Calculated properties

At the DFT-PBEsol level, neutral V_Si in tantalum niobium silicide TaNb2Si2 [P4/mbm, #127] (30 atoms/cell) shows a DOS near E_F (about ±0.4 eV) of 0.487 states/eV per atom. At the LAK level, neutral V_Zr (next to 3 C and 3 N) in C4 N3 O1 Zr8 [R-3m, #166] (32 atoms/cell) shows a DOS near E_F (about ±0.4 eV) of 0.221 states/eV per atom. At the DFT (r2SCAN) level, intermetallic Ca2PdAl3 [P6_3/mmc, #194] shows a DOS near E_F (about ±0.4 eV) of 0.398 states/eV per atom. According to DFT (r2SCAN), W_Nb (next to 2 Cu and 12 Nb) in intermetallic Nb3Cu2 [I4/mmm, #139] (site fraction 1/15) has a DOS near E_F (about ±0.4 eV) of 0.555 states/eV per atom. At the hybrid DFT (HSE06) level, CaCoGa4 [Cmcm] shows a DOS near E_F (about ±0.4 eV) of 0.375 states/eV per atom. According to hybrid DFT (HSE06), a neutral Zn vacancy (site 1 of 5) in TiAg3Zn12 [P4/mmm] (32-atom cell) has a DOS near E_F (about ±0.4 eV) of 0.270 states/eV per atom. At the mBEEF level, intermetallic Nb6RuIn [Pm-3, #200] shows a DOS near E_F (about ±0.4 eV) of 0.750 states/eV per atom. At the DFT-PBEsol level, neutral V_In in intermetallic Y3Rh2AgIn3 [P31m, #157] (27 atoms/cell) shows a DOS near E_F (about ±0.4 eV) of 0.605 states/eV per atom. At the hybrid DFT (HSE06) level, Se_O (6-fold site) in barium iridium oxide Ba4Ir2O9 [P-3m1, #164] (site fraction 1/18) shows a DOS near E_F (about ±0.4 eV) of 0.024 states/eV per atom, a spin polarisation near the Fermi level of -43.12 %, a total spin magnetic moment of the cell of 6 μB and a largest local magnetic moment (spin contribution) of 0.975 μB. According to DFT (LDA), a neutral C interstitial in Sc2SeS [R3m] (52-atom cell) (remark: doubtful: the average over energy may be far from the value at the Fermi level itself, and can even change the other way) has a DOS near E_F (about ±0.4 eV) of 0.350 states/eV per atom. According to r2SCAN+SOC, the osmium arsenide Os3As2 [P-3m1, #164] has a DOS near E_F (about ±0.4 eV) of 0.679 states/eV per atom. According to WC, intermetallic TiCuGa [P-62m, #189] has a DOS near E_F (about ±0.4 eV) of 0.643 states/eV per atom.